Calculated properties

Formula & Symmetry & Theory & Remark & Energy of mixing from RbTlIn2I4 and RbTlIn2Cl4 in the P2/m structure [meV/atom] \\
\hline
RbTlIn2I2Cl2 & P2/m, No. 10 & DFT (LDA) & doubtful: it includes the strain energy of another functional's geometry & 68.73 \\